Calculated properties

r2SCAN on HSE06 geometries gives an Ir-on-Ga substitution (Ir_Ga) in GaN (gallium nitride) (charge 0, spin 1, about Cs symmetry, nucleus: Ga with 4 N at 1.94 to 1.97 Å, 3.26 Å from the atom with the most spin) (remark: the isotropic part lacks core polarization; in a test radical the isotropic part was over 25% off the all-electron value) an isotropic hyperfine parameter a(⁶⁹Ga) of 22.7 MHz and an anisotropic part (A∥ − a_iso)/2 of the ⁶⁹Ga hyperfine interaction of 1.21 MHz.

DD-PBE0 on HSE06 geometries gives C on O's site next to Cl on O's site in β-Ga2O3 in C2/m (charge 0, spin 1/2, on the O site with 3 Ga at a mean 1.91 Å and the O site with 4 Ga at a mean 2.01 Å, about Cs symmetry, nucleus: Ga with 5 O at 1.91 to 2.09 Å and 1 C at 2.19 Å, 2.19 Å from the atom with the most spin) (remark: this charge is never the stable one; the isotropic part lacks core polarization) an isotropic hyperfine parameter a(⁶⁹Ga) of 365 MHz and an anisotropic part (A∥ − a_iso)/2 of the ⁶⁹Ga hyperfine interaction of 35.2 MHz.